Calculated properties

- wurtzite InAs (space group P63mc), -0.5% biaxial strain in the (11-20) plane: LDA lowest optical-branch frequency at the BZ center (negative for an imaginary mode) 37.82 cm⁻¹
- TaTe₄ (space group P4/mcc, #124), -1.2% isotropic strain within the (001) plane: PBE lowest optical-branch frequency at the BZ center (negative for an imaginary mode) 56.24 cm⁻¹
- GeSi₅ (space group P3m1, #156), under an applied pressure of 3 GPa: PBE lowest optical-branch frequency at the BZ center (negative for an imaginary mode) 61.44 cm⁻¹
- ReTaW (space group Amm2, #38): MACE-MPA-0 (machine-learned potential) lowest optical-branch frequency at the BZ center (negative for an imaginary mode) 85.97 cm⁻¹
- Al₂O₆SrZr (space group R32, #155): MACE-MPA-0+D3(BJ) (machine-learned potential) lowest optical-branch frequency at the BZ center (negative for an imaginary mode) -237.0 cm⁻¹
- trigonal Te (space group P3121): PBE lowest optical-branch frequency at the BZ center (negative for an imaginary mode) 82.05 cm⁻¹
- As₂In₅P₃ (space group R3m, #160): GFN1-xTB (tight binding) lowest optical-branch frequency at the BZ center (negative for an imaginary mode) 23.85 cm⁻¹
- AlAs₃In₂ (space group Imm2, #44), cell parameters taken from In₂GaAs₃: PBEsol lowest optical-branch frequency at the BZ center (negative for an imaginary mode) 52.75 cm⁻¹